First-principles data

LC-ωPBE-D3(BJ)/SMD//B3LYP-D4 with no outer waters gives the formation of [Zr(HPO4)(OH)2(H2O)3] and H2O from [Zr(OH)4(H2O)2] and H3PO4 in aqueous solution (ligand, in any protonation state: phosphate) (remark: not checked against measurements, and ωB97M-V/SMD's mean absolute error on binding constants is 8.1 log units) a decimal logarithm of the equilibrium constant K at 25 °C of 11.2.

r2SCAN-D4/SMD//B3LYP-D4 with no outer waters predicts that the reaction [SnF5(OH)]²⁻ + HF ⇌ [SnF6]²⁻ + H2O in aqueous solution (remark: not checked against measurements, and ωB97M-V/SMD's mean absolute error on binding constants is 8.1 log units) has a decimal logarithm of the equilibrium constant K at 25 °C of 8.1.